DFT results

HSE06+D3(BJ) predicts that interstitial H near the interface of amorphous Al2O3 on SnO(001) (4.9 Å deep in the amorphous Al2O3 measured from interface #2, number of bonds: 1 to O for charge +1 e, 2 to Al for charge -1 e) (remark: one site in one model; shallow levels aren't counted) has a stable charge state across the SnO band gap of 1 e.